Compound; Space group; Theory; Formation energy [eV per atom]
CrNb3Se6; P1, #1; r²SCAN; -0.94